DFT results

We ran r2SCAN-D4//ωB97X-D3(BJ) on the gas-phase dissociative electron attachment e⁻ + Ru(dmbd) → Ru⁻ + dmbd (dmbd: 2,3-dimethylbutadiene) (remark: not checked against measurements; an atom's spin-orbit lowering may be too small) and found that its thermochemical onset at 0 K is 1.70 eV.
We ran PBE0-D3(BJ)//ωB97X-D3(BJ) on the gas-phase oxidative addition RuCl2(CO)2 + HCl → RuHCl3(CO)2 (remark: the same calculation in ωB97M-V missed its lab check on transition metals' reaction enthalpies) and found that its enthalpy of reaction at 298 K is 66.2 kJ mol⁻¹.
When (La, Mo) co-doped anatase TiO2 (2 La_Ti + 1 Mo_Ti in 8 f.u.) (most stable of the configurations tested, unstressed, P1 space group, axes in the ideal anatase setting with a ≤ b) is calculated with r2SCAN+rVV10 (remark: not checked against measurements; the anatase cell is probably only metastable; the anatase cell is partly reconstructed), the lattice parameter a is 3.793 Å, the unit-cell dimension b is 3.911 Å, the cell parameter along the c axis is 10.855 Å, the formula-unit volume is 39.53 Å^3 and the max. cell-angle deviation from 90° is 10.1 deg.
When the gas-phase dissociation Mo(CNMe)⁻ → Mo⁻ + CNMe (CNMe: methyl isocyanide) is calculated with ωB97M-V//ωB97X-D3(BJ) (remark: not checked against measurements; spin-contaminated), the energy change on dissociation at 0 K is 0.69 eV.
When an In atom (bonded to 5 O; to 6 O without the defect; 3.51 Å from the defect) at an O vacancy holding two H (charge 0; as two H on metals; the missing O was bonded to 1 In, 1 Ga and 1 Zn; nearest metals Zn at 1.9 Å, Ga at 1.9 Å, In at 2.3 Å, Zn at 3.4 Å and Zn at 3.5 Å) in amorphous In-Ga-Zn oxide (In:Ga:Zn = 5:1:6) is calculated with r2SCAN meta-GGA (remark: such values missed their lab check, which had only other elements; a learned potential made the glass; the sign means little, as η is near 1), the nuclear quadrupole interaction constant C_Q(¹¹⁵In) is 205 MHz and the quadrupole asymmetry parameter η is 0.97.
We ran r2SCAN meta-GGA on the Σ3 (441)/(225)[1-10] asymmetric tilt grain boundary in fcc Au and found that its minimum Au-Au distance is 2.79 Å.
We ran ωB97X-D3(BJ) on gaseous HfMe3⁺ (singlet, cation of: trimethylhafnium) and found that its ZPVE is 2.782 eV.
We ran r2SCAN+rVV10 on cation-codoped polar orthorhombic Hf0.5Zr0.5O2 containing Gd (12.5% of cation sites) and Ta (12.5% of cation sites) (cell relaxed to zero stress, single Hf12Zr12Gd4Ta4O64 SQS, all units switched together through Pbcm, oxygen penetrating the cation planes) and found that its mean distance moved by the anions relative to the cations is 0.702 Å and its effective charge per anion over the polarization reversal path is -2.03 e.
We ran optB88-vdW//r2SCAN+rVV10 on a full inhibitor layer of phenylphosphonic acid (bound by PhPO3H2 + OH* → PC6H6O3* + H2O) on a-SiO2 with a surface OH coverage of 4.1 per nm² (A = 1.45 nm², θ = 3.4 molecules nm⁻²) (remark: r2SCAN+rVV10 missed its lab check on layers' densities and losses; one patch of a glass that a learned potential made; the slab has a lower form) and found that its layer-averaged reaction energy per molecule is -0.90 eV and its reaction energy for returning the most weakly bound molecule to the layer is -0.57 eV.
When rutile-type TiO2 with 1 Ga and 1 P substituted on the Ti sublattice per 8-formula-unit cell (lowest-energy arrangement identified, zero stress, space group P1, ideal rutile cell setting with a ≤ b) is calculated with DFT-LDA (remark: not checked against measurements; functionals give different space groups; the cell is polar, so this may be a frozen ferroelectric's response; undoped rutile TiO2 comes out much too soft; includes local shifts around the defects), the ionic contribution to the polarization based on formal charges is 14.9 μC/cm².
When the gas-phase reaction YCl → Y + Cl is calculated with r2SCAN-D4//PBE0-D3(BJ) (remark: not checked against measurements), the bond dissociation enthalpy (BDE) at 298 K is 508.8 kJ mol⁻¹.
We ran HSE06 hybrid DFT on a Zn atom (bonded to 4 O at 1.90 to 2.11 Å; 7.1 Å into the amorphous In3GaZn2O8 from the interface) in a stack of amorphous Al2O3 on amorphous In3GaZn2O8 (remark: one small model of the interface) and found that its Zn IAO charge (ground state) is 1.50 e.